formula  case  method  remark  result
rearranged form of bare C54-TiSi$_2$(001), after adsorbing 7.7 F per nm²  reaction HF(g) → F(surface) + 1/2 H2(g), 1.57 nm² slab cell  RPBE//r2SCAN+rVV10  not checked against measurements; a rebuilt layer, which a real surface needn't reach  mean differential reaction energy over the range from zero to this coverage -1.17 eV
initially bare Si(100), with buckled dimers (p(2×2)), after adsorbing 10.2 S per nm²  reaction 1/2 S2(g) → S(surface), 1.18 nm² cell  RPBE//r2SCAN+rVV10  r2SCAN+rVV10 missed its lab check on metals; a rebuilt layer, which a real surface needn't reach  mean differential reaction energy over the range from zero to this coverage -1.75 eV; interval-averaged reaction energy (coverage from 6.8/nm² to the current coverage) -1.25 eV
initially bare Cu(100), after adsorbing 7.9 S per nm²  reaction S(g) → S(surface), 1.01 nm² cell  rev-vdW-DF2//r2SCAN+rVV10  r2SCAN+rVV10 missed its lab check  mean differential reaction energy over the range from zero to this coverage -4.45 eV
W(110) slab, initially bare, with S surface coverage of 1.2 atoms per square nanometre  reaction 1/2 S2(g) → S(surface), 0.85 nm² slab cell  r2SCAN+rVV10  this method missed its lab check  mean differential reaction energy over the range from zero to this coverage -4.09 eV
rearranged form of bare monoclinic ZrO2(001), after replacing 5.6 O per nm² by S  reaction O(surface) + 1/2 S2(g) → S(surface) + 1/2 O2(g), 1.07 nm² slab cell  rev-vdW-DF2//r2SCAN+rVV10  not checked against measurements; a rebuilt layer, which a real surface needn't reach  mean differential reaction energy over the range from zero to this coverage 1.63 eV
initially pristine α-quartz SiO$_2$(0001) siloxane surface in which 3.5 oxygen atoms per nm² have each been exchanged for 2 Cl  reaction O(surface) + 2 HCl(g) → 2 Cl(surface) + H2O(g), 1.44 nm² slab cell  RPA@PBEsol//r2SCAN+rVV10  not checked against measurements; a rebuilt layer, which a real surface needn't reach  mean differential reaction energy over the range from zero to this coverage -0.32 eV
initially bare monoclinic WO3(001), after replacing 5.5 O per nm² by S  reaction O(surface) + 1/2 S2(g) → S(surface) + 1/2 O2(g), 1.08 nm² cell  HSE06//r2SCAN+rVV10  not checked against measurements  mean differential reaction energy over the range from zero to this coverage 2.03 eV
TaN(100) slab (cubic polymorph), initially bare, with F surface coverage of 20.8 atoms per square nanometre  reaction HF(g) → F(surface) + 1/2 H2(g), 0.77 nm² slab cell  r2SCAN+rVV10  not checked against measurements; a rebuilt layer, which a real surface needn't reach; r2SCAN+rVV10's magnetism here may be an artefact; the slab may be too thin; the starting surface has a lower form  mean differential reaction energy over the range from zero to this coverage -1.83 eV
Rh(111) slab, initially bare, with F surface coverage of 16.1 atoms per square nanometre  reaction HF(g) → F(surface) + 1/2 H2(g), 0.75 nm² slab cell  r2SCAN+rVV10  this method missed its lab check; a rebuilt layer, which a real surface needn't reach; r2SCAN+rVV10's magnetism here may be an artefact  mean differential reaction energy over the range from zero to this coverage 0.35 eV
rearranged form of bare β-Si3N4(0001), after adsorbing 6.0 HF per nm²  reaction HF(g) → HF(surface, split or whole), 1.50 nm² cell  RPBE//r2SCAN+rVV10  not checked against measurements; a rebuilt layer, which a real surface needn't reach; its edge-sharing tetrahedra may be unusually reactive  mean differential reaction energy over the range from zero to this coverage -3.37 eV; interval-averaged reaction energy (coverage from 4.7/nm² to the current coverage) -3.60 eV
Pd(111) slab, initially bare, with O surface coverage of 3.8 atoms per square nanometre  reaction 1/2 O2(g) → O(surface), 0.79 nm² slab cell  r2SCAN+rVV10  this method missed its lab check; its electronic state is in doubt; r2SCAN+rVV10's magnetism here may be an artefact  mean differential reaction energy over the range from zero to this coverage -1.38 eV; interval-averaged reaction energy (coverage from 1.3/nm² to the current coverage) -1.40 eV
initially bare diamond(100), with symmetric dimers (2×1), after adsorbing 2.0 Cl per nm²  reaction Cl(g) → Cl(surface), 1.01 nm² cell  rev-vdW-DF2//r2SCAN+rVV10  r2SCAN+rVV10 missed its lab check on metals; r2SCAN+rVV10's magnetism here may be an artefact  mean differential reaction energy over the range from zero to this coverage -3.55 eV
H-terminated 4H-SiC(0001) (one H per top Si) with 1.0 H per nm² replaced by Br  reaction H(surface) + 1/2 Br2(g) → Br(surface) + 1/2 H2(g), 0.98 nm² slab cell  RPBE//r2SCAN+rVV10  r2SCAN+rVV10 missed its lab check on metals; on the hexagonally stacked one of this polytype's two terraces  mean differential reaction energy over the range from zero to this coverage -1.04 eV
Ge(100)-(2×1), with one OH and one H on each dimer, and every OH on the same side of the row, after replacing 3.1 OH per nm² by Cl  reaction OH(surface) + HCl(g) → Cl(surface) + H2O(g), 1.28 nm² cell  rev-vdW-DF2//r2SCAN+rVV10  r2SCAN+rVV10 missed its lab check on metals  mean differential reaction energy over the range from zero to this coverage -0.60 eV; interval-averaged reaction energy (coverage from 2.3/nm² to the current coverage) -0.62 eV
Nb(110) slab, initially bare, with I surface coverage of 6.5 atoms per square nanometre  reaction HI(g) → I(surface) + 1/2 H2(g), 0.92 nm² slab cell  rev-vdW-DF2//r2SCAN+rVV10  r2SCAN+rVV10 missed its lab check  mean differential reaction energy over the range from zero to this coverage -2.65 eV
GaN(10-10) with NH$_2$ singly capping each uppermost Ga and H singly capping each uppermost N, 6.1 NH$_2$ per nm² of which are substituted by Cl  reaction NH2(surface) + 1/2 Cl2(g) → Cl(surface) + 1/2 N2(g) + H2(g), 0.99 nm² slab cell  HSE06//r2SCAN+rVV10  not checked against measurements  mean differential reaction energy over the range from zero to this coverage -0.76 eV